DFT results

Q: What does PBEsol give for cubic antiperovskite Ca3GeO (space group Pm-3m) (remark: without LO-TO splitting)?
A: The top zone-centre optical mode is 346 cm⁻¹.

Q: What does PET-OMAD-S (machine-learned potential) give for trigonal TiO₂ (titanium dioxide) (space group No. 154) (remark: without LO-TO splitting)?
A: The top zone-centre optical mode is 967 cm⁻¹.
When TiO2 (rutile, P42/mnm) is measured, the highest zone-centre phonon is 826 cm⁻¹ (Raman-active B2g mode).

Task: estimate the bond-order (force field) result for sphalerite-type cadmium selenide ([001] axis strained by +3%, remaining dimensions unchanged) (remark: without LO-TO splitting).
Answer: top zone-centre optical mode 219 cm⁻¹
In the lab, unstrained CdSe (zincblende, F-43m) shows a zone-centre TO phonon of 169 cm⁻¹ (300 K).

Task: estimate the PBE result for rhombohedral GeN₄Si₂ (space group No. 160) ([0001] axis strained by +3%, remaining dimensions unchanged) (remark: without LO-TO splitting).
Answer: top zone-centre optical mode 875 cm⁻¹

Q: What does CHGNet 0.3.0 (machine-learned potential) give for GeSi7 (space group Amm2) (+1% uniaxial strain along [001]) (remark: without LO-TO splitting)?
A: The top zone-centre optical mode is 388 cm⁻¹.

Q: What does PET-OMat-S (machine-learned potential) give for monoclinic BiSe₄Ta (space group No. 8) (remark: without LO-TO splitting)?
A: The top zone-centre optical mode is 221 cm⁻¹.

Q: What does PBEsol give for AuCu3-type YIn3 (space group Pm-3m) (remark: without LO-TO splitting)?
A: The top zone-centre optical mode is 168 cm⁻¹.

Task: estimate the PBE+D3(BJ) result for ScInCS (space group P3m1) (remark: without LO-TO splitting).
Answer: top zone-centre optical mode 616 cm⁻¹